Nb2WS4Te2 (P3m1); r2SCAN+D3(BJ) (remark: doubtful: it includes the strain energy of another functional's geometry); formation energy per atom -0.87 eV per atom
tetragonal Ag$_2$SrSnSe$_4$ (I-42m); HSE06 (remark: doubtful); calculated minimum vertical band gap 1.341 eV
orthorhombic MnGa$_6$ (Cmcm); PBEsol+DMFT; calculated E$_g$ 0.00 eV
CsRb2PO4 (I-42m); optB88-vdW; calculated minimum vertical band gap 3.625 eV
tetragonal W$_5$Mo$_4$Fe (P4/mmm); r2SCAN; V/N 15.4 A^3/atom
tetragonal TiNbSb (I4mm); PET-OMat-S (machine-learned potential); K$_0$ 132 GPa
tetragonal LuYIn$_6$ (P4/mmm); PET-OMAD-S (machine-learned potential); V/N 23.5 A^3/atom
monoclinic C$_4$H$_5$N$_2$O$_3$P (P2$_1$/c), at a pressure of 2 GPa; M05-2X; calculated E$_g$ 6.79 eV
tetragonal Hf$_2$Ir$_2$Co$_2$InGa (P-4m2), 100% unlike-species pairs, P-4m2 ordering; r2SCAN; magnetic moment per atom 0.25 μ_B/atom
L12 VPd$_3$, under uniaxial strain of +4.5% in the [001] direction, other dimensions fixed; LDA; magnetic moment per atom 0.31 μ_B/atom
alpha-tetrafluoromethane (C2/c), at a pressure of 6 GPa; MN12-SX; calculated E$_g$ 12.98 eV
scheelite-type KTcO4 (I41/a), -0.8% biaxial strain in the (001) plane; rSCAN; calculated E$_g$ 3.72 eV
tetragonal SrCuAsF (P4/nmm); HSE06; calculated E$_g$ 0.00 eV
trigonal CoNi$_8$CuSn$_2$ (P3m1); HSE06 (remark: doubtful: the cell isn't fully relaxed); formation energy per atom -0.08 eV per atom
orthorhombic Ag$_2$GeSSe$_2$ (Cmc2$_1$), -1.2% (001) biaxial strain; MS0; calculated minimum vertical band gap 0.594 eV
hexagonal TaSn$_3$Se$_6$Te$_2$ (P-6m2); OFR2; electronic density of states near the Fermi level (within about 0.4 eV) 0.500 states/eV per atom